1. Cl substituting for Al at the Σ5 (210)[001] symmetric tilt grain boundary in L12 Al3Sc, one solute atom per 1.12 nm²: RPBE (remark: not checked against measurements) change in Griffith work of interfacial separation per solute atom (Rice-Wang, negative if embrittling), solute at the energetically preferred site on either fracture surface -2.92 eV
2. Mo monomer on a monolayer of Co strained pseudomorphically to Ru(0001): RPBE (remark: not checked against measurements; the adatom is metastable, as it's lower once it enters or rearranges the surface; it may sink or react before it hops; it's partly embedded in the top layer; the program warned about an electronic state; the added element's arrangement is assumed) activation energy for adatom hopping along the easiest direction 0.591 eV
3. substitutional P on the W site in amorphous W2N, arithmetic mean over sites: PBEsol on r²SCAN geometries (remark: not checked against measurements; a learned potential made the glass; some hops differ from the host atom's; sites were chosen for an easy hop of the host's atom) dopant–vacancy pair binding energy, adjacent W vacancy, positive if attractive 0.41 eV
4. bare C54-TiSi2(001), surface Ti atom (bonded to 8 Si, and to O of the adsorbate; 0.2 Å above the adsorbate-free surface's top heavy atom) beside intact adsorbed OH, coverage 0.64 per nm²: PBEsol ΔSCF on r²SCAN+rVV10 geometries (remark: its lab check passed, but had no case like this; the thin slab distorts; the surface is metastable, as it has a lower form; its calibration, in a metal, may not carry over) Ti 2p3/2 binding energy (referenced to the Fermi level, calibrated to one measured line) 454.40 eV